Simulation summary

crystal & space group & system & functional & remark & result & experiment \\
\hline
LaRhGa & No. 129 & - & r2SCAN meta-GGA & - & lattice constant a 4.334 Å; c-axis length 7.186 Å & - \\
La2Sb & P4/nmm & - & r2SCAN meta-GGA & - & lattice constant a 4.684 Å; c-axis length 9.158 Å; ρ 6.604 g/cm^3; average nearest-neighbour interatomic distance 3.321 Å; shortest interatomic distance 3.312 Å & La2Sb (I4/mmm): density = 6.87 g/cm³ (298 K, X-ray density) \\
TiNb5Mo6 & Immm & neutral Nb vacancy (site 3 of 3), 24-atom cell & r2SCAN meta-GGA & - & mean density of states in a window of roughly ±0.4 eV centred on E$_F$ 0.935 states/eV per atom & - \\
Cs$_2$VF$_4$ & No. 139 & (001) facet, 7.3 Å thick layer & r2SCAN meta-GGA & not the ground state; doubtful & computed band gap 0.74 eV & - \\
RhPdAs & No. 189 & - & DFT (PBEsol) & - & bulk modulus B 205 GPa & - \\
Sc$_5$Ir$_3$ & No. 193 & - & r2SCAN meta-GGA & - & lattice constant a 7.876 Å; c-axis length 5.680 Å & - \\
CoRh$_3$Sb$_8$ & No. 1 & - & r2SCAN meta-GGA & - & E$_{form}$ -0.41 eV/atom & - \\
Pt$_2$AuCu & No. 166 & - & r²SCAN+D3(BJ) & - & E$_{form}$ -0.08 eV/atom & - \\
TiTaMo3 & Fmm2 & (010) surface, 9.1 Å film & BEEF-vdW & doubtful: the average over energy may be far from the value at the Fermi level itself, and can even change the other way & mean density of states in a window of roughly ±0.2 eV centred on E$_F$ 1.038 states/eV per atom & - \\
MnFe3Ni & I4mm & (110) surface, 7.9 Å film & r2SCAN meta-GGA & - & mean density of states in a window of roughly ±0.2 eV centred on E$_F$ 0.695 states/eV per atom; spin polarisation near the Fermi level -60.33 %; maximum atom-resolved spin moment 3.981 Bohr magnetons & - \\
KSO4 & P-1 & neutral K vacancy, 24-atom cell & r2SCAN meta-GGA & - & average outward displacement of the defect's nearest neighbors 0.063 Å; maximum host-atom displacement Δr$_{max}$ 0.545 Å & - \\
La$_5$NO$_2$SeS$_3$ & No. 8 & - & r2SCAN meta-GGA & - & average distance from S to its 3 nearest neighbors 2.969 Å; average distance from Se to its 3 nearest neighbors 3.012 Å & - \\